Calculated properties

At the r2SCAN+rVV10//rev-vdW-DF2 level, an adlayer of dmap on Al/Cu-terminated θ-CuAl2(101) (1.88 nm² cell, dmap: 1-dimethylamino-2-propoxide) (remark: not checked against measurements) shows a mean formation energy per adsorbate (0.5 per nm², against CH4(g), H2O(g), NH3(g) and H2(g)) of 2.87 eV, a mean formation energy per adsorbate (1.1 per nm², against CH4(g), H2O(g), NH3(g) and H2(g)) of 2.94 eV, a mean formation energy per adsorbate (1.6 per nm², against CH4(g), H2O(g), NH3(g) and H2(g)) of 3.13 eV, a mean formation energy per adsorbate (2.1 per nm², against CH4(g), H2O(g), NH3(g) and H2(g)) of 3.26 eV, a mean formation energy per adsorbate (2.7 per nm², against CH4(g), H2O(g), NH3(g) and H2(g)) of 3.38 eV and a mean formation energy per adsorbate (4.3 per nm², against CH4(g), H2O(g), NH3(g) and H2(g)) of 3.72 eV.

At the r2SCAN+rVV10//rev-vdW-DF2 level, Al(CH$_{3}$)-covered Al/Ru-terminated RuAl(110) (surface cell area 1.01 nm²) (remark: not checked against measurements; a forced packing, past saturation; the slab's lower magnetic state isn't used) shows a mean formation energy per adsorbate (10.9 per nm², against Al(s), CH4(g) and H2(g)) of -0.66 eV and a mean formation energy per adsorbate (11.8 per nm², against Al(s), CH4(g) and H2(g)) of -0.33 eV.

According to RPBE//rev-vdW-DF2, an adlayer of RhCp on Rh(100) (1.16 nm² cell) (remark: not checked against measurements; at best metastable in rev-vdW-DF2) has a mean formation energy per adsorbate (5.2 per nm², against Rh(s), CH4(g) and H2(g)) of 7.21 eV.

At the RPBE//rev-vdW-DF2 level, an adlayer of NH on Al-terminated D023-ZrAl$_{3}$(110) (surface cell area 1.47 nm²) (remark: not checked against measurements; the surface itself rearranges) shows a mean formation energy per adsorbate (12.2 per nm², against NH3(g) and H2(g)) of -0.34 eV and a mean formation energy per adsorbate (14.3 per nm², against NH3(g) and H2(g)) of -0.22 eV.

At the RPBE//rev-vdW-DF2 level, atomic H adlayer on Al-terminated Ni$_{2}$Al$_{3}$(10$\bar{1}$1) (surface cell area 1.21 nm²) (remark: not checked against measurements; the surface itself rearranges; at best metastable in rev-vdW-DF2) shows a mean formation energy per adsorbate (24.0 per nm², against H2(g)) of 0.13 eV.

According to RPBE//rev-vdW-DF2, atomic F adlayer on Al-terminated NiAl(100) (surface cell area 1.0 nm²) (remark: not checked against measurements; may be far too high, as forms that rebuild the surface were set aside) has a mean formation energy per adsorbate (20.1 per nm², against F2(g)) of -3.88 eV.

According to r2SCAN+rVV10//rev-vdW-DF2, C$_{2}$H$_{5}$* on Al/Cu-terminated η2-CuAl(001) (b < c < a) (surface cell area 1.23 nm²) (remark: not checked against measurements; the surface itself rearranges; a forced packing, past saturation) has a mean formation energy per adsorbate (8.9 per nm², against CH4(g) and H2(g)) of 1.65 eV.

At the rev-vdW-DF2 level, CH$_{2}$CHCH$_{2}$* on Ir(100) (surface cell area 1.19 nm²) shows a mean formation energy per adsorbate (0.8 per nm², against CH4(g) and H2(g)) of 1.23 eV, a mean formation energy per adsorbate (1.7 per nm², against CH4(g) and H2(g)) of 1.24 eV, a mean formation energy per adsorbate (2.5 per nm², against CH4(g) and H2(g)) of 1.25 eV, a mean formation energy per adsorbate (3.4 per nm², against CH4(g) and H2(g)) of 1.25 eV, a mean formation energy per adsorbate (4.2 per nm², against CH4(g) and H2(g)) of 1.49 eV and a mean formation energy per adsorbate (5.0 per nm², against CH4(g) and H2(g)) of 1.84 eV.